Calculated properties

Q: What does DFT-HSE06 give for rubidium magnesium triiodide (Pnma, No. 62)?
A: The calculated band gap Eg is 4.2 eV.

Task: estimate the DFT-HSE06 result for As1 Li1 Te1 Th1 (R3m, No. 160).
Answer: calculated minimum vertical gap between the valence and conduction bands 2.24 eV